Calculated properties

Q: What does transition-state theory on r2SCAN+rVV10 give for the reaction Ru(tmm)(CO)3 → Ru(tmm)(CO)2* + CO (Ru(tmm)(CO)3 = tricarbonyl(trimethylenemethane)ruthenium) at a full inhibitor layer of butylphosphonic acid (bound by BuPO3H2 + OH* → PC4H10O3* + H2O; 0.7 per nm²) on SiOCH, modeled as methylated amorphous SiO2 with 2.8 Si-CH3 and 1.4 OH per nm² (A = 1.45 nm², P = 10 Pa) (remark: not checked against measurements; one patch of a glass that a learned potential made; the slab may have a lower form; with estimated vibrations)?
A: The kB T² d ln k/dT for the reaction from the adsorbed state at 250 °C is 1.88 eV, the log10 A (s⁻¹), reaction from the adsorbed state, 250 °C is 13.1, the log10 of the first-order rate constant for reaction of the adsorbed species, in s⁻¹, at 250 °C is -5.0, the log10(k_rev/s⁻¹) at 250 °C is 11.9, the kB T² d ln k_des/dT for the gaseous product at 250 °C is 0.14 eV and the lg(A/s⁻¹), desorption of the gaseous product, T = 250 °C is 14.0.

Task: estimate the transition-state theory on HSE06-D3(BJ)//r2SCAN+rVV10 result for the reaction N-H* + Hf(NMe2)4 → N-Hf(NMe2)3* + HNMe2 (Hf(NMe2)4 = tetrakis(dimethylamido)hafnium) at a full inhibitor layer of dichlorodimethylsilane (bound by SiMe2Cl2 + H* → SiC2H6Cl* + HCl; 2.6 per nm²), less one molecule per cell, on amorphous Si3N4 with 4.3 NH2 and 4.3 NH per nm² (1.16 nm² cell, gas at 10 Pa) (remark: not checked against measurements; its edge-sharing tetrahedra may be unusually reactive; one patch of a glass that a learned potential made; the slab has a lower form; with estimated vibrations).
Answer: kB T² d ln k/dT for the reaction from the adsorbed state at 250 °C 0.99 eV, log10 of the first-order rate constant for reaction of the adsorbed species, in s⁻¹, at 250 °C -0.5, log10(k_rev/s⁻¹) at 250 °C 3.1 and log10 of the reactive sticking probability at 250 °C -11.3

Q: What does transition-state theory on rev-vdW-DF2//r2SCAN+rVV10 give for the reaction Ru(PhEt)(Et-chd) → Ru(PhEt)* + Et-chd* (Ru(PhEt)(Et-chd) = (1-ethyl-1,4-cyclohexadiene)(ethylbenzene)ruthenium) on clean (0001) surface of ruthenium (A = 1.01 nm², P = 10 Pa) (remark: this method missed its lab check on sticking probabilities; a higher saddle may lie on the way; crowded by its periodic images; the adsorbed molecule has a nearly broken bond)?
A: The kB T² d ln k/dT for the reaction from the adsorbed state at 250 °C is 1.24 eV and the log10 of the first-order rate constant for reaction of the adsorbed species, in s⁻¹, at 250 °C is 2.5.

Q: What does transition-state theory on optB88-vdW//r2SCAN+rVV10 give for the reaction Ta(NMe2)5 → Ta(NMe2)4* + NMe2* (Ta(NMe2)5 = pentakis(dimethylamido)tantalum) at a full inhibitor layer of (dimethylamino)trimethylsilane (bound by SiMe3(NMe2) → SiC5H14N* + ½ H2; 2.0 per nm²), less one molecule per cell, on clean (110) surface of tungsten (A = 1.48 nm², P = 10 Pa) (remark: not checked against measurements; its electronic state is in doubt; the top may be a constrained point on the way into the layer; with estimated vibrations)?
A: The kB T² d ln k/dT for the reaction from the adsorbed state at 250 °C is 0.95 eV, the log10 of the first-order rate constant for reaction of the adsorbed species, in s⁻¹, at 250 °C is 0.5 and the log10 of the forward turnover frequency in s⁻¹ at 250 °C, neglecting the reverse reaction is -1.8.